DFT results

According to r²SCAN+rVV10, initially bare hexagonal La2O3(0001), after adsorbing 3.3 HBr per nm² (1.20 nm² cell) (remark: a rebuilt layer, which a real surface needn't reach; from a provisional projection) has a pre-modification mean ICOHP of the back bonds to La that survive, at surface O that becomes bonded to 1 added H of -4.56 eV and a post-modification mean ICOHP of surviving back bonds to La at surface O bonded to 1 added H of -2.73 eV.